First-principles data

harmonic transition-state theory on r2SCAN+rVV10//rev-vdW-DF2 run on the reaction Cu(hfac)(cod)* → Cu(cyclo[CCH2CH2CHCHCH2CH2CH])(hfac)* + H* on Al-terminated θ-CuAl2(001) precovered with 3.8 C2H5 per nm², 1.83 nm² cell, cod: 1,5-cyclooctadiene, hfac: hexafluoroacetylacetonate (remark: the same calculation in rev-vdW-DF2 missed its lab check on clean surfaces' barriers; the barrier may be too high, as the path starts above the reactants' lowest state; the surface itself rearranges; the layer rearranges into a higher form than its reference, and a lower one may exist; may be too fast, as any rise to the separated fragments isn't counted) finished: log10 of the reactive sticking probability at 300 °C, assuming no blocking by the layer = 0.0
harmonic transition-state theory on r2SCAN+rVV10//rev-vdW-DF2 run on SiH2Cl2* → SiH2Cl* + Cl* on Co/Si-terminated CoSi(100) with 3.4 preadsorbed CH2CHCH2 per nm², surface cell area 1.17 nm² (remark: the same calculation in rev-vdW-DF2 missed its lab check on clean surfaces' barriers; the saddle has no imaginary mode on a rigid slab; the layer rearranges into a higher form than its reference, and a lower one may exist; the slab's lower magnetic state isn't used) finished: log10 of the reactive sticking probability at 300 °C, assuming no blocking by the layer = 0.0
harmonic transition-state theory on optB88-vdW//rev-vdW-DF2 run on N2 dissociation (N2* → 2 N*) on Mo(321) with 12.6 preadsorbed NH per nm², surface cell area 1.11 nm² (remark: the same calculation in rev-vdW-DF2 missed its lab check on clean surfaces' barriers; the barrier may be too high, as the path starts above the reactants' lowest state; the layer rearranges into a higher form than its reference, and a lower one may exist; any barrier to entering the layer is left out) finished: log10 of the reactive sticking probability at 300 °C, assuming no blocking by the layer = -5.2
harmonic transition-state theory on RPBE//rev-vdW-DF2 run on SiH3Cl(ads) → SiH3(ads) + Cl(ads) on Si-terminated NbSi2(10-12) at an Cl precoverage of 9.1 nm⁻², surface cell area 1.53 nm² (remark: the layer has a lower arrangement that the search missed; the barrier may be too high, as the path starts above the reactants' lowest state; the surface itself rearranges; counts from the reactant's rearranged layer; the top may be too high, as its layer is in a higher form than the reactant's; the search may have missed a lower arrangement of the layer; may include a further rebuilding of the surface) finished: log10 of the reactive sticking probability at 300 °C, assuming no blocking by the layer = -34.3
harmonic transition-state theory on RPBE//rev-vdW-DF2 run on SiH3Cl* → SiH3* + Cl* on NiSi(111) (Ni/Si-terminated) with 1.9 nm⁻² of preadsorbed N,N'-dimethylacetamidinate, 1.54 nm² cell, Me-amd: N,N'-dimethylacetamidinate (remark: the saddle has no imaginary mode on a rigid slab; the layer rearranges into a higher form than its reference, and a lower one may exist; the search may have missed a lower arrangement of the layer; a lower path, on which other bonds change too, may exist; the barrier may be too low, as DFT didn't follow the whole path; getting through the layer probably has a higher barrier) finished: log10 of the reactive sticking probability at 300 °C, assuming no blocking by the layer = -9.0
harmonic transition-state theory on RPBE//rev-vdW-DF2 run on the reaction TaF5* → TaF4* + F* on Al-terminated Al3Ta(110) precovered with 7.2 CH3 per nm², 1.4 nm² cell (remark: the layer has a lower arrangement that the search missed; the saddle has no imaginary mode on a rigid slab; the layer rearranges into a lower form than its reference; any barrier to entering the layer is left out; may be too fast, as any rise to the separated fragments isn't counted) finished: log10 of the reactive sticking probability at 300 °C, assuming no blocking by the layer = -23.5
harmonic transition-state theory on RPBE//rev-vdW-DF2 run on the reaction RuCp2* → Ru(cyclo[CCHCHCHCH])(Cp)* + H* on Al-terminated RuAl(100) precovered with 6.2 CH3 per nm², 1.61 nm² cell (remark: may be too fast, as any rise to the separated fragments isn't counted) finished: log10 of the reactive sticking probability at 300 °C, assuming no blocking by the layer = -27.5
harmonic transition-state theory on RPBE//rev-vdW-DF2 run on reaction AlCpI2* → AlCpI* + I* on Al/Rh-terminated RhAl(110) finished: log10 of the reactive sticking coefficient at 300 °C = -0.1
harmonic transition-state theory on rev-vdW-DF2 run on RuF5(a) → RuF4(a) + F(a) on the Ru(0001) surface with a preadsorbed fluorine density of 11.8 atoms/nm², surface cell area 1.02 nm² (remark: this method missed its lab check on clean surfaces' barriers; the barrier may be too high, as the path starts above the reactants' lowest state; may be too fast, as any rise to the separated fragments isn't counted) finished: log10 of the reactive sticking probability at 300 °C, assuming no blocking by the layer = -11.6
harmonic transition-state theory on optB88-vdW//rev-vdW-DF2 run on ZnCl2* → ZnCl* + Cl* on W(110) (remark: the same calculation in rev-vdW-DF2 missed its lab check on barriers; no saddle was found on the path) finished: log10 of the reactive sticking coefficient at 300 °C = 0.0
harmonic transition-state theory on r2SCAN+rVV10//rev-vdW-DF2 run on splitting of surface-bound CH3CH2I into surface-bound C2H5 and I on the rhodium (111) surface already carrying 1.9 cyclopentadienyl ligands per square nanometer, surface cell area 1.57 nm² (remark: the same calculation in rev-vdW-DF2 missed its lab check on clean surfaces' barriers; any barrier to entering the layer is left out; the slab's lower magnetic state isn't used) finished: log10 of the reactive sticking probability at 300 °C, assuming no blocking by the layer = 0.0
harmonic transition-state theory on RPBE//rev-vdW-DF2 run on surface reaction SiCl4* → SiCl3* + Cl* over IrSi(011), Si-terminated, axes b < a < c, with a preadsorbed F density of 5.1 per nm², surface cell area 1.57 nm² (remark: the barrier may be too high, as the path starts above the reactants' lowest state; the surface itself rearranges; the layer rearranges into a higher form than its reference, and a lower one may exist; may be too fast, as any rise to the separated fragments isn't counted) finished: log10 of the reactive sticking probability at 300 °C, assuming no blocking by the layer = -30.8